a HfZr(11-20) slab [P-6m2] (9.7 Å thin film) was studied in PBE, where its E<sub>vac</sub> − E<sub>F</sub> equals 3.14 eV.

a C14 TaCr<sub>2</sub>(10-10) slab (4.2 Å thin film) was studied in r2SCAN (remark: doubtful), where its E<sub>vac</sub> − E<sub>F</sub> equals 4.40 eV.

a RuCu<sub>2</sub>Al<sub>6</sub>(10-10) slab [P-3m1] (3.5 Å thin film) was studied in r2SCAN, where its E<sub>vac</sub> − E<sub>F</sub> equals 4.13 eV.

a Ta<sub>3</sub>Ge<sub>5</sub>Si(001) slab [C2] (6.8 Å thin film) was studied in PBE, where its E<sub>vac</sub> − E<sub>F</sub> equals 4.33 eV.